With r²SCAN ΔSCF on r²SCAN+rVV10 geometries, we obtain for a surface Ru atom (bonded to 6 Al and 4 Ru, and to Cl of the adsorbate; level with the adsorbate-free surface's top heavy atom; one of 4 alike) beside intact adsorbed TiCl4 on clean RuAl(110) (surface coverage 1.00 nm⁻²) (remark: its lab check passed, but had no case like this; partly dissociated, with a bond stretched by over 18%; at best metastable, as a reacted form is lower) a core-level Ru 3d5/2 binding-energy shift (relative to the substrate's own line) of -0.07 eV, an initial-state part of the Ru 3d5/2 shift (relative to the substrate's own line) of 0.07 eV and a final-state (screening) part of the Ru 3d5/2 shift (relative to the substrate's own line) of -0.14 eV.
Calculations on a surface O atom (bonded to 2 Zn, and to Hf of the adsorbate; 0.1 Å below the adsorbate-free surface's top heavy atom) beside the adsorbed product of the step HfCl3* → HfCl2* + Cl* (earlier: HfCl4 dissociates at its bond to Cl) on unfunctionalized (10-10) face of ZnO in the wurtzite structure (surface coverage 0.75 nm⁻²) with HSE06 ΔSCF on r²SCAN+rVV10 geometries (remark: its lab check passed, but had no case like this; the product may have lower forms) yield a core-level O 1s binding energy (from the vacuum level of the adsorbate-free surface, calibrated to one measured line) of 535.57 eV and a core-level O 1s binding-energy shift (relative to the substrate's own line) of 0.20 eV.
Calculations on the reaction cyclo[CCHCH(O)CHCH]* + O* → cyclo[CCCH(O)CHCH]* + OH* on Ir(211) with optB88-vdW//rev-vdW-DF2 (remark: not checked against measurements) yield a reaction energy (each species adsorbed separately) of 0.12 eV.
With rev-vdW-DF2, we obtain for the reaction Ti(N(CH3)2)4* + H* → Ti(N(CH3)2)3* + HN(CH3)2* on Si-terminated C49-TiSi2(021) (axes a < c < b) (remark: this method missed its lab check; the saddle is only one stage's, and another may be higher; DFT didn't follow the whole path) an activation barrier from the separately adsorbed reactants of 0.91 eV.
With RPBE//r²SCAN+rVV10, we obtain for the etch step *Ga + *OH + HF(g) + NH3(g) → *Ga-F + H2O(g) + NH3(g) (HF turning OH into H2O, with NH3 as the proton's relay, with its F going to Ga) on a-InGaZnO4 with 6.9 OH/nm² (lateral cell area of 1.16 nm²) (remark: not checked against measurements; one patch of a glass that a learned potential made; the product is barely a minimum; the surface is metastable, as it has a lower form) a reaction energy (from the separated reactants to the adsorbed products, before desorption) of -0.59 eV and a desorption energy of both gaseous products of 0.06 eV.
Calculations on the gas-phase reaction Fe(dmae)3 → Fe(dmae)2 + dmae (dmae: 2-dimethylaminoethoxo) with PBE0-D3(BJ) yield a Fe-O distance to the leaving ligand in the reactant of 1.836 Å, a Fe-N distance to the leaving ligand in the reactant of 3.837 Å, a total Wiberg-Mayer bond order to the leaving ligand of 0.61, a relaxed force constant of the bond that breaks of 276 N/m, a Bader charge on the leaving ligand in the reactant of -0.64 e and an electronic dissociation energy to unrelaxed fragments of 339 kJ/mol.
Calculations on B segregated at the Σ9 (221)[1-10] symmetric tilt grain boundary in fcc Rh (X_Rh substitutional at the GB, distance to GB plane 0.1 Å, one X atom per 0.87 nm²) with r2SCAN meta-GGA (remark: this method missed its lab check) yield a segregation energy from an interstitial site in bulk Rh (negative if bound) of 0.06 eV.
With r²SCAN+rVV10, we obtain for the reaction Ru(acac)2* + Hacac(g) → Ru(acac)3* + 0.5 H2(g) at the added Ru atom (originally bonded to 3 Ru) on Ru(0001) slab with an adatom (lateral cell area of 1.57 nm²) (remark: not checked against measurements; crowded by its periodic images; its electronic state is in doubt) a reaction energy of the ligand's uptake of -1.27 eV.
With r²SCAN+rVV10, we obtain for a Re_In center in zinc-blende indium monoarsenide in F-43m a distance from the Re atom to its nearest neighbour, As (charge +2) of 2.40 Å, a displacement of the Re atom from the lattice site (charge +2) of 0.05 Å, a distance from the Re atom to its nearest neighbour, As (charge +1) of 2.41 Å, a displacement of the Re atom from the lattice site (charge +1) of 0.04 Å, a distance from the Re atom to its nearest neighbour, As (charge 0) of 2.41 Å and a displacement of the Re atom from the lattice site (charge 0) of 0.03 Å.
With HSE06 (relaxed in HSE06), we obtain for one Cl atom replacing one O atom in amorphous In-Ga-Zn oxide (In:Ga:Zn atomic ratio 1:4:1) (3-fold O site, pre-defect distances 1.83/1.87 Å to Ga and 2.25 Å to In) (remark: a learned potential made the glass; not checked against measurements; one site in one model) a reaction energy of filling the O vacancy (negative if favourable) (from ½Cl2, charge 0 when empty and +1 when filled, Fermi level at the conduction band minimum) of -1.89 eV and a reaction energy of filling the O vacancy (negative if favourable) (from ½Cl2, charge +2 when empty and +1 when filled, Fermi level at the conduction band minimum) of -2.81 eV.
With r²SCAN+rVV10//rev-vdW-DF2, we obtain for the MoOCl3 adsorbate on the Si termination of hexagonal MoSi2(10-11) (remark: the same calculation in rev-vdW-DF2 missed its lab check on binding energies; some starts fell apart, so it may be short-lived) a harmonic free energy of adsorption at 10 Pa (200 °C) of -1.71 eV, a harmonic free energy of adsorption at 10 Pa (300 °C) of -1.40 eV and a harmonic free energy of adsorption at 10 Pa (400 °C) of -1.09 eV.
Calculations on a C atom (in C4H8O; bonded to 3 H and C) of reacted butanal (turned into C4H9O2 (with OH from the slab, on Si)) on α-cristobalite SiO2(101) with 4.9 single silanols per nm² (coverage 0.61 per nm²) with r²SCAN ΔSCF on r²SCAN+rVV10 geometries (remark: its lab check passed, but had no case like this; other products may be lower) yield a core-level C 1s binding energy (from the vacuum level of the adsorbate-free surface, calibrated to one measured line) of 290.13 eV.